We ran rev-vdW-DF2 on the elementary step RuOF4* → RuF4* + O* on F-covered Ru(0001) with 11.8 preadsorbed F atoms per nm² (cell cross-section 1.02 nm^2) (remark: this method missed its lab check on clean surfaces' barriers; it binds differently on the clean surface) and found that its change in transition-state energy from the clean surface, with both energies relative to the gas is 5.48 eV.